Calculated properties

| formula | symmetry | theory | result |
|---|---|---|---|
| hexagonal Ga₂Pd₃La | P6/mmm, no. 191 | DFT-r2SCAN | ρ_calc 9.04 g/cm^3; cohesion energy 4.49 eV atom⁻¹; D(EF) 0.46 per eV per atom |
| rhombohedral TbCsS₂ | R-3m, no. 166 | DFT-PBE | V/N 29.7 Å^3/atom |